Computed values

When Li3Sb (Fm-3m) (temperature: 600, bands: hse06, doping: 21) is calculated with Boltzmann transport with scattering in proportion to the density of states (r2SCAN's bands fitted to HSE06's, with spin-orbit coupling), the Seebeck coefficient with 10²¹ electrons per cm³ at 600 K, with scattering in proportion to the density of states is -25 μV/K and the Seebeck coefficient with 10²¹ holes per cm³ at 600 K, with scattering in proportion to the density of states is 44 μV/K.

We ran the bands' velocities (r2SCAN, with PBEsol's spin-orbit correction) on monoclinic LaInSb<sub>2</sub> (P2<sub>1</sub>/m) (spin-orbit: if heavy) and found that its plasma energy in r2SCAN, with any correction for spin-orbit coupling is 3.67 eV.

We ran DFT-r2SCAN on ZrCd (P4/mmm) (remark: the magnetic order is undecided) and found that its largest atomic moment is 0.49 μB, its magnetisation is 0.00 T, its size of the spin polarisation at Fermi level is 0.00 % and its lead of parallel spins over the best other order is -3.5 meV per magnetic atom.

We ran HSEsol on marshite (copper(I) iodide) and found that its theoretical band gap is 2.58 eV. Experiment gives CuI (F-43m) a band gap of 3.12 eV (zincblende, 4 K, exciton absorption series).

When tetragonal CdZnTe<sub>2</sub> (I-42d) is calculated with PBEsol, with HSE06's band energies, the acoustic phonons' share of the holes' resistance, to the nearest 5% is 10 %, the momentum relaxation time of holes is 42 fs, the hole mobility along c, where the crystal is tetragonal, trigonal or hexagonal is 150 cm²/(V s), the hole mobility from full matrix elements, along the best axis is 150 cm²/(V s), the size of the Seebeck coefficient with 10¹⁸ holes per cm³, by that model is 430 μV/K and the holes' density-of-states mass on HSE06's bands is 0.61 mₑ.

When rhombohedral Co<sub>5</sub>Be<sub>3</sub>GeSi (R3m) is calculated with a learned potential, at 300 K with vibrations, on a structure that the potential relaxed and DFT didn't, the volume at 300 K with vibrations by a learned potential is 9.70 Å³ per atom.

When rhombohedral Sr<sub>6</sub>Ni<sub>5</sub>O<sub>15</sub> (R-3) is calculated with r2SCAN+U (remark: the magnetic order is undecided), the net magnetic moment is 0.08 μB/atom.

We ran DFT-HSE06 on monoclinic SrYbZn<sub>2</sub>O<sub>4</sub> (P2<sub>1</sub>/c) and found that its theoretical band gap is 0.33 eV.